DFT results

Ta2Nb2AsP3 (space group C2, monoclinic), -2% uniaxial strain along [100] / r²SCAN / lattice constant a 4.659 Å / lattice constant b 11.61 Å / lattice constant c 4.754 Å / density 9.244 g/cm³ / mean distance to the nearest neighbour 2.516 Å / shortest distance from P to its first shell of neighbours 2.500 Å
Fe2RhCo (space group P4/mmm, tetragonal) / GGA-PBEsol / lattice constant a 2.885 Å / lattice constant c 5.815 Å / density 9.381 g/cm³ / mean distance to the nearest neighbour 2.477 Å / shortest distance from Rh to its first shell of neighbours 2.566 Å / longest distance from Rh to its first shell of neighbours 2.908 Å
CoFeB (space group Ima2, orthorhombic), -1.6% biaxial strain in the (001) plane / GGA-PBEsol / lattice constant a 4.081 Å / lattice constant b 4.896 Å / lattice constant c 5.039 Å / density 8.286 g/cm³ / mean distance to the nearest neighbour 2.090 Å / shortest distance from B to its first shell of neighbours 2.040 Å
W2MoSi6 (space group C222, orthorhombic), -1.2% biaxial strain in the (100) plane / GGA-PBEsol / lattice constant a 4.604 Å / lattice constant b 7.838 Å / lattice constant c 6.514 Å / density 8.931 g/cm³ / mean distance to the nearest neighbour 2.533 Å / shortest distance from Si to its first shell of neighbours 2.527 Å
Mn2NiCuSb2 (space group R3m, rhombohedral) / GGA-PBEsol / lattice constant a 4.175 Å / lattice constant c 20.47 Å / density 7.669 g/cm³ / mean distance to the nearest neighbour 2.528 Å
WMo3Se3Te5 (space group Pm), +1.5% biaxial strain in the (001) plane / r²SCAN+D3(BJ) / lattice constant a 6.180 Å / lattice constant b 3.467 Å / lattice constant c 13.53 Å / density 7.712 g/cm³ / mean distance to the nearest neighbour 2.664 Å / shortest distance from Mo to its first shell of neighbours 2.614 Å
LiFe6Ge3Si (space group R3m), -3.6% uniaxial strain along [0001] / GGA-PBE / lattice constant a 5.032 Å / lattice constant c 18.65 Å / density 7.164 g/cm³ / mean distance to the nearest neighbour 2.394 Å / shortest distance from Li to its first shell of neighbours 2.361 Å / longest distance from Li to its first shell of neighbours 2.363 Å
TiGeSi2N4O2 (space group P1, triclinic) / GGA-PBE / lattice constant a 5.096 Å / lattice constant b 5.511 Å / lattice constant c 5.529 Å / density 3.185 g/cm³ / mean distance to the nearest neighbour 1.712 Å / shortest distance from Ge to its first shell of neighbours 1.787 Å
Mg6S3Te2Se (space group P31m, trigonal) / GGA-PBE / lattice constant a 7.386 Å / lattice constant c 6.896 Å / density 2.937 g/cm³ / mean distance to the nearest neighbour 2.537 Å / shortest distance from Te to its first shell of neighbours 2.743 Å / longest distance from Te to its first shell of neighbours 2.821 Å
Ba2ZrTiO6 (space group P4/mmm, tetragonal), at 16 GPa / GGA-PBE / lattice constant a 5.662 Å / lattice constant c 4.036 Å / density 6.542 g/cm³ / mean distance to the nearest neighbour 2.140 Å / shortest distance from Ti to its first shell of neighbours 1.938 Å / longest distance from Ti to its first shell of neighbours 2.018 Å
TaNbN2 (space group P-6m2, hexagonal), -1.2% biaxial strain in the (0001) plane / GGA-PBEsol / lattice constant a 2.893 Å / lattice constant c 5.753 Å / density 12.02 g/cm³ / mean distance to the nearest neighbour 2.203 Å / shortest distance from Ta to its first shell of neighbours 2.203 Å / longest distance from Ta to its first shell of neighbours 2.203 Å
ZrTiSiGe (space group Pm, monoclinic), at 12 GPa / GGA-PBEsol / lattice constant a 2.849 Å / lattice constant b 3.716 Å / lattice constant c 5.781 Å / density 6.582 g/cm³ / mean distance to the nearest neighbour 2.591 Å / shortest distance from Ge to its first shell of neighbours 2.593 Å
HfZrNbN3 (space group Imm2, orthorhombic), +1.6% biaxial strain in the (001) plane / GGA-PBE / lattice constant a 3.246 Å / lattice constant b 4.570 Å / lattice constant c 9.503 Å / density 9.534 g/cm³ / mean distance to the nearest neighbour 2.255 Å / shortest distance from Hf to its first shell of neighbours 2.229 Å
Sr2TaSnO6 (space group P4/mmm, tetragonal) / GGA-PBE / lattice constant a 4.135 Å / lattice constant c 8.358 Å / density 6.634 g/cm³ / mean distance to the nearest neighbour 2.201 Å / shortest distance from Ta to its first shell of neighbours 1.963 Å / longest distance from Ta to its first shell of neighbours 2.067 Å
AuTlSe2 (space group I-4m2) / r²SCAN / lattice constant a 3.777 Å / lattice constant c 14.52 Å / density 8.965 g/cm³ / mean distance to the nearest neighbour 2.718 Å / shortest distance from Se to its first shell of neighbours 2.519 Å / longest distance from Se to its first shell of neighbours 2.519 Å
GdCr4Al8 (space group I4/mmm) / PBE+U / lattice constant a 8.958 Å / lattice constant c 5.058 Å [experiment: a = 8.967, c = 5.128 Å (CeMn4Al8 type)]
nickel(II) oxide (NiO) (space group R-3m, rhombohedral), +2% uniaxial strain along [11-20] / GGA-PBEsol / lattice constant a 2.924 Å / lattice constant c 7.028 Å / density 7.059 g/cm³ / mean distance to the nearest neighbour 2.054 Å / shortest distance from Ni to its first shell of neighbours 2.054 Å / longest distance from Ni to its first shell of neighbours 2.069 Å [experiment: unstrained NiO (NaCl type, rhombohedrally distorted, R-3m): a = 4.18 Å; unstrained NiO (trigonal, R-3m): density = 6.79 g/cm³ (296 K, X-ray density)]
Cd2SSe (space group P3m1, trigonal) / GGA-PBEsol / lattice constant a 4.217 Å / lattice constant c 20.64 Å / density 5.264 g/cm³ / mean distance to the nearest neighbour 2.567 Å
Pb2STe (space group P4/nmm, tetragonal), at 3 GPa / r²SCAN / lattice constant a 4.372 Å / lattice constant c 12.24 Å / density 8.145 g/cm³ / mean distance to the nearest neighbour 2.947 Å
Al2B4N5P (space group P3m1) / rev-vdW-DF2 / lattice constant a 2.666 Å / lattice constant c 18.39 Å / density 2.909 g/cm³ / mean distance to the nearest neighbour 1.714 Å
GaAlSb2 (space group P3m1, trigonal) / DFT-LDA / lattice constant a 4.295 Å / lattice constant c 7.085 Å / density 4.991 g/cm³ / mean distance to the nearest neighbour 2.634 Å
zincblende aluminum phosphide (space group F-43m, cubic) / GGA-PBEsol / lattice constant a 5.476 Å / density 2.344 g/cm³ / mean distance to the nearest neighbour 2.371 Å / shortest distance from P to its first shell of neighbours 2.371 Å / longest distance from P to its first shell of neighbours 2.371 Å [experiment: a = 5.45 Å (zincblende, 298 K), density = 2.4 g/cm³ (cubic, 300 K)]
PdPt3Ni4Si8 (space group Pm, monoclinic) / GGA-PBEsol / lattice constant a 7.880 Å / lattice constant b 3.459 Å / lattice constant c 7.883 Å / density 8.928 g/cm³ / mean distance to the nearest neighbour 2.330 Å / β of the conventional cell 94.84 °
RhCo2 (space group P-3m1) / GGA-PBEsol / lattice constant a 2.568 Å / lattice constant c 6.152 Å / density 10.44 g/cm³ / mean distance to the nearest neighbour 2.467 Å